Computed values

Crystal; Symmetry; Case; Method; Result
La2Ni4InSi3; P-4m2; -; TASK; density of states within about 0.2 eV of the Fermi level 0.597 states/eV per atom
Ru₃Co₃Ni₂; Immm; cell parameters taken from Fe₃Co₃Ni₂; PBEsol; "density of states within about 0.2 eV of the Fermi level 1.498 states/eV per atom; spin polarisation near the Fermi level -33.87 %; largest spin moment on one atom 1.217 μB"
CaAg₂; Imma; -; mBEEF; density of states within about 0.2 eV of the Fermi level 0.366 states/eV per atom
IrBiTe; Pmn21; -; HSE06; density of states within about 0.2 eV of the Fermi level 0.064 states/eV per atom